First-principles data

Measurements on HgS (alpha, P3121) find a density of 8.1 g/cm³ (298 K). Measurements on HgS (hexagonal, P3121) find a band gap of 2.0 eV (300 K). At the HSE06 level, wurtzite HgS shows a computed direct gap E_g^dir of 0.44 eV, a D_calc of 7.44 g/cm3 and a formation energy with respect to competing phases of -132 meV/atom.